Calculated properties

crystal; symmetry; functional; result
La4BiSb2P; P2/m; r2SCAN+rVV10; "mean Bader atomic volume of lanthanum 24.2 Å³; mean Bader atomic volume of bismuth 44.4 Å³; mean Bader atomic volume of antimony 44.4 Å³; mean Bader atomic volume of phosphorus 37.0 Å³"
Sr3CrN3; P63/m; r²SCAN; "mean Bader atomic volume of strontium 20.1 Å³; mean Bader atomic volume of chromium 14.8 Å³; mean Bader atomic volume of nitrogen 18.3 Å³"
ordered Hf0.5Ti1.5CSb; P3m1; r²SCAN; "mean Bader atomic volume of hafnium 13.2 Å³; mean Bader atomic volume of titanium 9.8 Å³; mean Bader atomic volume of carbon 14.4 Å³; mean Bader atomic volume of antimony 26.5 Å³"
CaRh3Sn6; Cmcm; r²SCAN; "mean Bader atomic volume of calcium 16.2 Å³; mean Bader atomic volume of rhodium 19.1 Å³; mean Bader atomic volume of tin 25.3 Å³"
TlBiZn2Cl8; R-3; r2SCAN+rVV10; "mean Bader atomic volume of thallium 33.1 Å³; mean Bader atomic volume of bismuth 20.2 Å³; mean Bader atomic volume of zinc 12.4 Å³; mean Bader atomic volume of chlorine 29.5 Å³"
HfCoPd2; P4/mmm; r²SCAN; "mean Bader atomic volume of hafnium 12.4 Å³; mean Bader atomic volume of cobalt 13.1 Å³; mean Bader atomic volume of palladium 17.1 Å³"
CdInGaTeSe3; P1; r2SCAN+rVV10; "mean Bader atomic volume of cadmium 22.5 Å³; mean Bader atomic volume of indium 21.9 Å³; mean Bader atomic volume of gallium 15.5 Å³; mean Bader atomic volume of tellurium 40.6 Å³; mean Bader atomic volume of selenium 34.3 Å³"
FeCo; Fd-3m; r²SCAN; "mean Bader atomic volume of iron 11.1 Å³; mean Bader atomic volume of cobalt 11.6 Å³"
CaMg3Ta2N6; C2/m; r²SCAN; "mean Bader atomic volume of calcium 10.4 Å³; mean Bader atomic volume of magnesium 5.0 Å³; mean Bader atomic volume of tantalum 9.9 Å³; mean Bader atomic volume of nitrogen 15.0 Å³"
half-Heusler HfIrAs; -; r²SCAN; "mean Bader atomic volume of hafnium 13.7 Å³; mean Bader atomic volume of iridium 22.7 Å³; mean Bader atomic volume of arsenic 20.2 Å³"
Sc4Rh7Sn6; Im-3m; r²SCAN; "mean Bader atomic volume of scandium 11.3 Å³; mean Bader atomic volume of rhodium 20.3 Å³; mean Bader atomic volume of tin 20.5 Å³"
LaIrAs; I41md; r²SCAN; "mean Bader atomic volume of lanthanum 20.9 Å³; mean Bader atomic volume of iridium 24.6 Å³; mean Bader atomic volume of arsenic 21.0 Å³"